Calculated properties

Crystal, Symmetry, Case, Method, Remark, Isotropic hyperfine constant a_iso of ¹³⁹La [MHz], ¹³⁹La dipolar hyperfine term A_dip (A∥ = A_iso + 2A_dip) [MHz]
hexagonal La2O3, P-3m1, "N on O's site next to Si on La's site, charge +3, spin 1/2, on the O site with 4 La at a mean 2.39 Å, about C1 symmetry, nucleus: La with 7 O at 2.33 to 2.80 Å and 1 N at 3.01 Å, 3.01 Å from the atom with the most spin", DD-PBE0 on HSE06 geometries, the isotropic part lacks core polarization, -16.8, -2.63